monoclinic zirconium oxide (P21/c), complex of substitutional Ta on the Zr site and substitutional Cl on the O site, charge 0, spin 1, on the O site with 3 Zr at a mean 2.09 Å, about C1 symmetry, nucleus: Cl with 1 Ta at 2.36 Å, 2 Zr at 2.44 to 2.61 Å and 3 O at 2.65 to 2.71 Å, part of the defect, 2.36 Å from the atom with the most spin by PBEsol on HSE06 geometries (remark: the sign means little, as η is near 1) -> quadrupole coupling eQVzz/h of ³⁵Cl 12.1 MHz
alpha-aluminium oxide (R-3c), complex of substitutional Si on the Al site and substitutional Cl on the O site, charge -1, spin 1/2, about C1 symmetry, nucleus: Cl with 3 Al at 2.13 to 2.22 Å, part of the defect, 2.71 Å from the atom with the most spin by hybrid DFT (HSE06) (remark: the sign means little, as η is near 1) -> quadrupole coupling eQVzz/h of ³⁵Cl 16.2 MHz, field-gradient asymmetry η 0.96
4H-silicon carbide (P63mc), complex of substitutional Ti on the Si site and substitutional Cl on the C site, 4H polytype, charge +2, spin 1/2, on the quasi-cubic site of C and the quasi-cubic site of Si, about Cs symmetry, nucleus: Cl with 3 Si at 2.28 to 2.31 Å and 1 Ti at 2.42 Å, part of the defect, 2.42 Å from the atom with the most spin by PBEsol on HSE06 geometries -> quadrupole coupling eQVzz/h of ³⁵Cl 5.97 MHz, net spin on the atom (in its Voronoi cell) 0.040 electrons